Computed values

| compound | space group | theory | result |
|---|---|---|---|
| Cu₂TlAlS₃Se | P1 | PBEsol | shear modulus (Hill average) 26.47 GPa; Young's modulus (Hill average) 70.86 GPa; Poisson's ratio (Hill average) 0.339; longitudinal speed of sound in a polycrystal 4.490 km/s; transverse speed of sound in a polycrystal 2.218 km/s; elastic Debye temperature 270.5 K |
| ordered ZnS₀.₂₅Te₀.₇₅ | I-42m | PET-MAD-S 1.6 (machine-learned potential) | shear modulus (Hill average) 25.97 GPa; Young's modulus (Hill average) 66.79 GPa; elastic constant C11 74.63 GPa; elastic constant C12 40.23 GPa; elastic constant C13 41.08 GPa; elastic constant C33 73.74 GPa |